When Pd1 Pt1 Te4 (#14) is calculated with HSE, the calculated energy band gap is 0.0 eV. When Mo1 V3 (#63) is calculated with GGA-PBEsol, the compression modulus is 218 GPa. When Cu4 Pd1 Sr1 (#187) is calculated with GGA-PBEsol, the elastic modulus C33 is 203.9 GPa, the elastic modulus C44 is 47.43 GPa, the free-carrier plasma energy averaged over all directions is 4.654 eV, the basal-plane Drude plasma energy ħω_p is 4.620 eV, the intraband plasma frequency ωp (E ∥ c) is 4.721 eV and the direction-averaged ρλ is 16.59 10⁻¹⁶ Ω m². We ran r²SCAN on Rh1 Ru2 (#15) and found that its cell volume per atom is 14 A^3/atom. When OsAsSb (Pmn21) is calculated with vdW-DF-C09, the ΔEf is 0.0 eV atom⁻¹. When Ag3 Cu1 Mg4 Sb4 (#215) is calculated with GGA-PBEsol, the longitudinal acoustic velocity (polycrystalline average) is 4.079 km/s, the transverse elastic wave velocity in the polycrystal is 2.023 km/s and the Debye temperature from elastic wave velocities is 241.9 K. When Ag7Sn (Fm-3m) is calculated with HSE12s, the electronic density of states near the Fermi level (within about 0.2 eV) is 0.260 states/eV per atom. When ordered Mg0.2Cd0.8Se (#160) (-1.2% (0001) biaxial strain) is calculated with GGA-PBEsol, the cell volume per atom is 27 A^3/atom. We ran GW (G₀W₀@PBEsol) on Bi1 In4 S4 Sb3 (#1) and found that its calculated energy band gap is 1.4 eV. When ordered Ta0.5Nb0.5Co3 (#225) is calculated with r2SCAN+rVV10, the electronic density of states near the Fermi level (within about 0.2 eV) is 0.699 states/eV per atom. We ran HSE06+D3 on Zr3S2Se4 (R3) (+2% uniaxial strain along [0001]) and found that its cell volume per atom is 26 A^3/atom. We ran vdW-DF3-opt1 on Cl1 Cs2 K1 O1 (#123) and found that its lowest zone-centre optic mode frequency (negative when imaginary) is -53.77 1/cm. We ran r²SCAN on Cd1 Pt1 Rh1 Zn1 (#47) (keeping the RhPtZnIn lattice) and found that its electronic density of states near the Fermi level (within about 0.2 eV) is 0.406 states/eV per atom, its free-carrier plasma energy averaged over all directions is 5.706 eV and its direction-averaged ρλ is 11.64 10⁻¹⁶ Ω m². We ran WC on Li1 Rh1 S2 (#164) (shear strain of +4.5% between the [0001] and [1-100] directions) and found that its calculated energy band gap is 0.7 eV. We ran rev-vdW-DF2 on Rb3TaTeSePo2 (Cm) and found that its ΔEf is -0.7 eV atom⁻¹. We ran r2SCAN+rVV10 on Cr3WSb8 (P422) (-3.6% biaxial strain in the (110) plane) and found that its electronic density of states near the Fermi level (within about 0.4 eV) is 0.504 states/eV per atom, its spin polarization near the Fermi level is 22.37 %, its maximum spin magnetic moment on a single atom is 3.587 Bohr magnetons, its E_strain is 29.18 meV atom⁻¹ and its direction-averaged in-plane stress σip (positive for tension) is -6.410 GPa. When Ge1 Hf3 O8 (#47) is calculated with rev-vdW-DF2, the cell volume per atom is 12 A^3/atom. When FeN4 (P-1) is calculated with r²SCAN, the electronic density of states near the Fermi level (within about 0.2 eV) is 0.153 states/eV per atom and the maximum spin magnetic moment on a single atom is 0.001 Bohr magnetons. When La2Ag4ZnIn3 (Amm2) (+2.25% shear strain between [100] and [010]) is calculated with r²SCAN, the mean nearest-neighbour (NN) spacing is 2.789 Å, the smallest first-neighbour distance of lanthanum is 3.453 Å and the largest La–ligand distance in the first coordination shell is 4.228 Å. When Ca3 Cu2 P4 Zn2 (#164) (uniaxial strain ε = -3% along [0001]) is calculated with PET-MAD-S 1.6 (machine-learned potential) (remark: without LO-TO splitting), the highest phonon wavenumber at q = 0 (without LO–TO splitting) is 319 1/cm. When cubic ZrPt3 (+0.75% (001) biaxial strain) is calculated with LDA, the calculated energy band gap is 0.0 eV. We ran r²SCAN on Mg5 O6 Ta1 (#12) (remark: doubtful: a missing or small moment may come from starting with too little spin, or none) and found that its electronic density of states near the Fermi level (within about 0.4 eV) is 0.405 states/eV per atom. When Ga1 Zr2 (#194) is calculated with MACE-MPA-0 (machine-learned potential) (remark: without LO-TO splitting), the highest phonon wavenumber at q = 0 (without LO–TO splitting) is 185 1/cm. We ran r2SCAN+rVV10 on Ca1 Cu2 S1 Se1 (#12) and found that its harmonic average of the effective mass of holes over crystal directions is 0.378 m_e and its E_mix (ref. CaCu2S2 and CaCu2Se2, both P-3m1) is 2.727 meV atom⁻¹.